Simulation summary

Crystal	Symmetry	Method	Result
MnBaTl₂Cl₆	#14	r2SCAN+U+rVV10	Mn-projected spin moment magnitude from a calculation with spin-orbit coupling 4.50 Bohr magnetons; total spin magnetic moment with spin-orbit coupling 5.00 μB per formula unit
ZnAu₂PtBa₈	#10	DFT-r2SCAN	Zn-projected spin moment magnitude from a calculation with spin-orbit coupling 0.16 Bohr magnetons; total spin magnetic moment with spin-orbit coupling 0.32 μB per formula unit
Ir₅V₂Ti	#55	DFT-r2SCAN	V-projected spin moment magnitude from a calculation with spin-orbit coupling 0.46 Bohr magnetons; total spin magnetic moment with spin-orbit coupling 0.81 μB per formula unit
BiZnY₄	#216	DFT-r2SCAN	Y-projected spin moment magnitude from a calculation with spin-orbit coupling 0.16 Bohr magnetons; total spin magnetic moment with spin-orbit coupling 1.47 μB per formula unit
Eu₂NaTe₃	#15	r2SCAN+rVV10	Eu-projected spin moment magnitude from a calculation with spin-orbit coupling 6.62 Bohr magnetons; total spin magnetic moment with spin-orbit coupling 13.02 μB per formula unit
Al₂Ir₂FeCrTi₂	#115	DFT-r2SCAN	Cr-projected spin moment magnitude from a calculation with spin-orbit coupling 2.82 Bohr magnetons; Fe-projected spin moment magnitude from a calculation with spin-orbit coupling 1.75 Bohr magnetons
USr₂RbS₅	#71	r2SCAN+rVV10	U-projected spin moment magnitude from a calculation with spin-orbit coupling 1.05 Bohr magnetons
Cu₂SrTl₂F₇	#139	DFT-r2SCAN	Cu-projected spin moment magnitude from a calculation with spin-orbit coupling 0.42 Bohr magnetons; total spin magnetic moment with spin-orbit coupling 0.99 μB per formula unit
UTlSe₂F	#11	r2SCAN+rVV10	U-projected spin moment magnitude from a calculation with spin-orbit coupling 1.48 Bohr magnetons; total spin magnetic moment with spin-orbit coupling 1.88 μB per formula unit
Sn₂CrF₆	#2	r2SCAN+U+rVV10	Cr-projected spin moment magnitude from a calculation with spin-orbit coupling 3.09 Bohr magnetons
CuTlFr₂F₆	#225	DFT-r2SCAN	Cu-projected spin moment magnitude from a calculation with spin-orbit coupling 1.14 Bohr magnetons
AuPt₃Ni₂	#123	DFT-r2SCAN	Ni-projected spin moment magnitude from a calculation with spin-orbit coupling 1.01 Bohr magnetons; total spin magnetic moment with spin-orbit coupling 2.81 μB per formula unit
In₅Co₂Hf₄	#10	DFT-r2SCAN	Co-projected spin moment magnitude from a calculation with spin-orbit coupling 0.92 Bohr magnetons
CrHgCsBr₆	#149	r2SCAN+U+rVV10	Cr-projected spin moment magnitude from a calculation with spin-orbit coupling 2.90 Bohr magnetons
Ni5Rh6Pt	Cmmm	DFT-r2SCAN	Ni-projected spin moment magnitude from a calculation with spin-orbit coupling 0.95 Bohr magnetons; Rh-projected spin moment magnitude from a calculation with spin-orbit coupling 0.77 Bohr magnetons; Pt-projected spin moment magnitude from a calculation with spin-orbit coupling 0.29 Bohr magnetons; total spin magnetic moment with spin-orbit coupling 9.16 μB per formula unit
Bi₂CrTi₈	#71	DFT-r2SCAN	Cr-projected spin moment magnitude from a calculation with spin-orbit coupling 0.42 Bohr magnetons